Simulation summary

Within r2SCAN+rVV10, Ba2WS5 (I4mm) is found to have a high-frequency edge of the phonon DOS of 541 cm^-1, a maximum ω_LO(Γ) of 541 cm^-1, a phonon band centre of 178 cm^-1, a Debye temperature from the mean phonon frequency of 342 K, a largest phonon band gap of 129 cm^-1 and a phonon zero-point energy E_ZP of 33.2 meV atom⁻¹.
Ca3Mo2Si3O12 (Ia-3d) was studied in PBEsol+U, where its high-frequency dielectric constant equals 3.74, its ionic contribution to the dielectric constant equals 5.91, its refr. index equals 1.93, its birefringence equals 0.000, its reflectance in the transparent region below the gap equals 0.101 and its electronic polarizability equals 26.2 Å³ per formula unit.
Bi7O5F11 (C2) was studied in r²SCAN, where its largest linear electro-optic coefficient equals 1.86 pm/V, its maximum electro-optic figure of merit n³r equals 14.6 pm/V and its maximum electro-optic figure of merit n³r/ε (ε along the field) equals 0.48 pm/V.
Electrons in C3H9Li2NO7S (P-1) was studied in r2SCAN + SOC (remark: The electrons are so heavy that they may hop rather than move in bands, which the calculation assumes), where its thermopower at 300 K for a doping level of 1e+18 cm⁻³ equals -708 uV/K, its thermopower at 300 K for a doping level of 1e+19 cm⁻³ equals -510 uV/K, its thermopower at 300 K for a doping level of 1e+20 cm⁻³ equals -310 uV/K and its thermopower at 300 K for a doping level of 1e+21 cm⁻³ equals -101 uV/K.
C4H5LiO2 (C2/c) was studied in r2SCAN and r2SCAN+rVV10, where its high-frequency dielectric constant equals 2.55, its ionic contribution to the dielectric constant equals 0.99, its refr. index equals 1.60, its birefringence equals 0.285, its reflectance in the transparent region below the gap equals 0.053 and its electronic polarizability equals 8.87 Å³ per formula unit.
Within r²SCAN, Ca2MnWN4 (Pmn21) (600 K) is found to have a third-order force as a percentage of the second-order force for classical thermal displacements of 21, a % of heat-carrying phonon scattering from 4ph processes of 8 and a percentage of κ_lat carried by phonon coherences of 9.
Within r2SCAN + SOC, electrons in K4SrU3O12 (Im-3m) (remark: The undoped crystal's own electrons and holes change the coefficient by 10 μV/K or more up to 10¹⁸ per cm³ at 900 K, and the second set's often at heavier doping and lower temperature too. Those values hang on the gap, and on giving electrons and holes the same relaxation time. r2SCAN usually makes a gap too narrow; The electrons are so heavy that they may hop rather than move in bands, which the calculation assumes) is found to have a thermopower at 900 K for a doping level of 1e+18 cm⁻³ of -874 uV/K, a thermopower at 900 K for a doping level of 1e+19 cm⁻³ of -702 uV/K, a thermopower at 900 K for a doping level of 1e+20 cm⁻³ of -504 uV/K and a thermopower at 900 K for a doping level of 1e+21 cm⁻³ of -308 uV/K.
Within HSE06 + SOC, holes in SrHfO3 (Imma) is found to have a thermopower at 900 K for a doping level of 1e+18 cm⁻³ of 875 uV/K, a thermopower at 900 K for a doping level of 1e+19 cm⁻³ of 677 uV/K, a thermopower at 900 K for a doping level of 1e+20 cm⁻³ of 479 uV/K and a thermopower at 900 K for a doping level of 1e+21 cm⁻³ of 284 uV/K.
Within r2SCAN + SOC, electrons in K2CuCl3 (Pnma) is found to have a thermopower at 600 K for a doping level of 1e+18 cm⁻³ of -483 uV/K, a thermopower at 600 K for a doping level of 1e+19 cm⁻³ of -288 uV/K and a thermopower at 600 K for a doping level of 1e+20 cm⁻³ of -120 uV/K.
Holes in Ca2WO5 (P21/c) was studied in r2SCAN + SOC (remark: The holes are so heavy that they may hop rather than move in bands, which the calculation assumes), where its thermopower at 900 K for a doping level of 1e+18 cm⁻³ equals 848 uV/K, its thermopower at 900 K for a doping level of 1e+19 cm⁻³ equals 650 uV/K, its thermopower at 900 K for a doping level of 1e+20 cm⁻³ equals 452 uV/K and its thermopower at 900 K for a doping level of 1e+21 cm⁻³ equals 257 uV/K.
Electrons in Bi2CuScS5 (Cmc21) was studied in HSE06 + SOC, where its thermopower at 900 K for a doping level of 1e+18 cm⁻³ equals -649 uV/K, its thermopower at 900 K for a doping level of 1e+19 cm⁻³ equals -454 uV/K, its thermopower at 900 K for a doping level of 1e+20 cm⁻³ equals -265 uV/K and its thermopower at 900 K for a doping level of 1e+21 cm⁻³ equals -96 uV/K.
orthorhombic CaSnO3 was studied in r²SCAN, where its electron Fröhlich parameter α_e equals 1.85, its E_b (electron polaron) equals 120 meV, its electron effective mass including polaronic renormalisation equals 0.59 mₑ, its hole polaron coupling constant (Froehlich alpha) equals 5.57 and its average energy of the polar longitudinal-optic modes equals 63 meV.
LiBaH3 (Pm-3m) was studied in r²SCAN, where its E above hull equals 0.0 meV atom⁻¹, its cohesive energy (E_coh) equals 2.75 eV/atom and its ρ_calc equals 3.82 g cm⁻³. When LiBaH3 (Pm-3m) is measured, the density is 3.756 g/cm³ (perovskite, X-ray powder diffraction).
KLi2(OH)3 (P21/m) was studied in r2SCAN and r2SCAN+rVV10, where its static dielectric constant ε_0 equals 7.7.
SbP5 (Cm) was studied in r2SCAN+rVV10 and r2SCAN, where its 46 component of the elastic stiffness tensor in Voigt notation equals 5.7 GPa.
rutile GeO2 (P42/mnm) (600 K) was studied in r²SCAN, where its lattice heat conductivity equals 20 W/mK, its monoisotopic lattice thermal conductivity equals 21 W/mK, its lattice thermal conductivity κ_L for 100 nm grains equals 14 W/mK, its lattice thermal diffusivity equals 5.1 mm²/s, its isochoric heat capacity Cv equals 3.97 MJ/(m³ K) and its anharmonic phonon linewidth as a percentage of phonon frequency (weighted by heat capacity) equals 2.1.